First-principles data

## OsAsSe (001) (P2₁/c)
r2SCAN results
work function φ: 4.85 eV

## Cs₂ZnOs(CN)₆ (Fm3̄m)
r2SCAN results
magnetization M: 0.00 Bohr magnetons per atom

## ε1-Cu₃Ge (Pmmn)
r2SCAN results
average volume per atom: 12.3 Å^3/atom

## YSc3O6 (P21/m), V on Sc's site
the study of a defect (r2SCAN, against HSE06's band edges) results
ΔH_f of the defect at E_F = E_VBM + E_g/2 in its most favorable growth limit: -0.11 eV